Simulation summary

With r²SCAN+rVV10, we obtain for Sc3I7Br (P3m1) a ⟨q_Bader⟩(Sc) of 1.73 e, a ⟨q_Bader⟩(I) of -0.64 e and a ⟨q_Bader⟩(Br) of -0.74 e.
With r2SCAN meta-GGA, we obtain for Rh2 Ti1 V1 (Amm2) a g(EF) of 0.52 per eV per atom.